First-principles data

r²SCAN gives Ra2MgSi2O7 (space group P-421m) a mass density of 5.57 g cm⁻³, an energy relative to the most stable decomposition products of 15 meV atom⁻¹ and an atomization energy per atom of 5.97 eV per atom.
GGA-PBE predicts that Al1 Be1 Sc1 (space group No. 166) has a mass density of 2.86 g cm⁻³, an energy relative to the most stable decomposition products of 88 meV atom⁻¹, an atomization energy per atom of 4.03 eV per atom and a N(E_F) of 0.73 per eV per atom.
r²SCAN predicts that PbAlB2O5F (space group Pmn21) has a mass density of 5.13 g cm⁻³, an energy relative to the most stable decomposition products of 45 meV atom⁻¹ and an atomization energy per atom of 6.02 eV per atom.
r2SCAN+U gives Gd2Ti2O7 (space group Fd-3m) a mass density of 6.56 g cm⁻³ and an energy relative to the most stable decomposition products of -16 meV atom⁻¹. In experiments on it, the density is 6660 kg/m³.